{"compound": "ZrZnGe2", "space_group": "P4/nmm, tetragonal", "method": "LDA", "ΔEf [eV/atom]": -0.5}
{"compound": "La2NiC2", "space_group": "I4/mmm, tetragonal", "method": "r²SCAN", "ΔEf [eV/atom]": -0.2}
{"compound": "Mg2AuGaS4", "space_group": "I-42m", "method": "r²SCAN", "ΔEf [eV/atom]": -1.1}
{"compound": "AlB4N3P2", "space_group": "Imm2, orthorhombic", "method": "optB88-vdW", "ΔEf [eV/atom]": -0.4}
{"compound": "MgCdZn2Te4", "space_group": "P-42m, tetragonal", "method": "WC", "ΔEf [eV/atom]": -0.5}
{"compound": "Mg3HgO4", "space_group": "C2/m, monoclinic", "method": "r²SCAN", "ΔEf [eV/atom]": -2.2}
{"compound": "Li2RbPSe4", "space_group": "I-42m", "method": "GGA-PBEsol", "ΔEf [eV/atom]": -0.8}
{"compound": "Ti3TeSe5", "space_group": "P31m, trigonal", "method": "r²SCAN", "remark": "doubtful: it includes the strain energy of another functional's geometry", "ΔEf [eV/atom]": -1.2}
{"compound": "AuAlS2", "space_group": "I-42d, tetragonal", "method": "HSE", "ΔEf [eV/atom]": -0.7}
{"compound": "RbCu3O2", "space_group": "P-3m1, trigonal", "method": "MACE-MPA-0 (machine-learned potential)", "ΔEf [eV/atom]": -0.8}
{"compound": "Cd4Se3Te", "space_group": "R-3m", "method": "GGA-PBEsol", "ΔEf [eV/atom]": -0.4}
{"compound": "MgHgSn2As3P", "space_group": "P1, triclinic", "method": "r²SCAN", "ΔEf [eV/atom]": -0.2}
{"compound": "Ga7PAs5Sb", "space_group": "R3m, rhombohedral", "method": "r2SCAN-L", "remark": "doubtful: it includes the strain energy of another functional's geometry", "ΔEf [eV/atom]": -0.4}
{"compound": "ScInS3", "space_group": "P21/m, monoclinic", "method": "r²SCAN", "ΔEf [eV/atom]": -1.5}
{"compound": "Sc4As3Te", "space_group": "Cmmm", "method": "LDA", "ΔEf [eV/atom]": -1.5}
{"compound": "AgBaIrH6", "space_group": "F-43m, cubic", "method": "PET-MAD-S 1.6 (machine-learned potential)", "ΔEf [eV/atom]": -0.3}
{"compound": "InAl2SbAs2", "space_group": "Immm", "method": "HSE", "ΔEf [eV/atom]": -0.1}
{"compound": "Zr3C2N", "space_group": "I4/mmm, tetragonal", "method": "GGA-PBEsol", "ΔEf [eV/atom]": -1.3}
{"compound": "Y3Ru2Zn", "space_group": "P4/mmm, tetragonal", "method": "GAM", "ΔEf [eV/atom]": -0.2}
{"compound": "TaRu2Al", "space_group": "I-4m2", "method": "r2SCAN-L", "ΔEf [eV/atom]": -0.4}
{"compound": "BaAuSn2Ge", "space_group": "I4mm, tetragonal", "method": "LDA", "ΔEf [eV/atom]": -0.6}
{"compound": "Ba2Co2Zn", "space_group": "R-3m, rhombohedral", "method": "r²SCAN", "ΔEf [eV/atom]": 0.0}
{"compound": "LaRhSi2", "space_group": "R-3m, rhombohedral", "method": "HSE", "remark": "doubtful: it includes the strain energy of another functional's geometry", "ΔEf [eV/atom]": -1.1}
{"compound": "Pb5ZnSe2Te4", "space_group": "P3m1, trigonal", "method": "vdW-DF-C09", "ΔEf [eV/atom]": -0.2}
{"compound": "NiPtSb2", "space_group": "P-3m1, trigonal", "method": "r²SCAN", "ΔEf [eV/atom]": -0.4}
{"compound": "Pd3Al2", "space_group": "I4/mmm, tetragonal", "method": "vdW-DF-C09", "remark": "doubtful: it includes the strain energy of another functional's geometry", "ΔEf [eV/atom]": -0.8}
{"compound": "IrNiSi", "space_group": "P42/mmc, tetragonal", "method": "r2SCAN+rVV10", "ΔEf [eV/atom]": -0.5}
{"compound": "K2NaNbO4", "space_group": "I-4, tetragonal", "method": "LDA", "remark": "doubtful: it includes the strain energy of another functional's geometry", "ΔEf [eV/atom]": -2.4}
{"compound": "RaAu2I6", "space_group": "I4/mmm, tetragonal", "method": "HSE", "remark": "doubtful: it includes the strain energy of another functional's geometry", "ΔEf [eV/atom]": -0.7}
{"compound": "cadmium orthogermanate (Cd2GeO4)", "space_group": "C2/m, monoclinic", "method": "HSE", "ΔEf [eV/atom]": -1.2}
{"compound": "WCo2", "space_group": "Cmcm, orthorhombic", "method": "LAK", "remark": "doubtful: it includes the strain energy of another functional's geometry", "ΔEf [eV/atom]": 0.5}
{"compound": "Cs2AcLaS4", "space_group": "P2/m, monoclinic", "method": "PET-MAD-S 1.6 (machine-learned potential)", "ΔEf [eV/atom]": -2.2}